an interstitial O at the 180° domain wall on (010) in polar orthorhombic (Pca21) Hf0.5Zr0.5O2 (with the tetragonal pattern reversed and the polar layers in register, which is locally Pbca, cations ordered in planes that alternate along c, charge -2, defect at (0.5, 0, 1) of the non-polar parent's cell, one defect per 53 Å² of wall) was studied in r2SCAN+rVV10 (remark: not checked against measurements; the defect partly reverses its neighbours; the defect changes its form as the wall passes; a layer can be half reversed, so the wall's places are only nominal; the extra O can hold its layer partly reversed; uncorrected for its images' field, which can attract the wall), where its defect–domain-wall binding energy (positive = attractive) equals 0.022 eV.